HSE06 with spin–orbit coupling run on Cu3NbO4 (I-42m), positive charge carriers (holes) finished: thermoelectric power at 600 K and a carrier density of 1e+18 cm⁻³ = 818 μV K⁻¹, thermoelectric power at 600 K and a carrier density of 1e+19 cm⁻³ = 620 μV K⁻¹, thermoelectric power at 600 K and a carrier density of 1e+20 cm⁻³ = 422 μV K⁻¹, thermoelectric power at 600 K and a carrier density of 1e+21 cm⁻³ = 225 μV K⁻¹
r2SCAN with spin–orbit coupling run on CuInMo2O8 (C2/c), n-type carriers (remark: The undoped crystal's own electrons and holes change the coefficient by 10 μV/K or more up to 10¹⁹ per cm³ at 600 K and up to 10²⁰ at 900 K, and the second set's often at heavier doping and lower temperature too. Those values hang on the gap, and on giving electrons and holes the same relaxation time. r2SCAN usually makes a gap too narrow. HSE06 gives these bands a gap of 1.18 eV) finished: thermoelectric power at 600 K and a carrier density of 1e+18 cm⁻³ = -234 μV K⁻¹, thermoelectric power at 600 K and a carrier density of 1e+19 cm⁻³ = -436 μV K⁻¹, thermoelectric power at 600 K and a carrier density of 1e+20 cm⁻³ = -321 μV K⁻¹, thermoelectric power at 600 K and a carrier density of 1e+21 cm⁻³ = -132 μV K⁻¹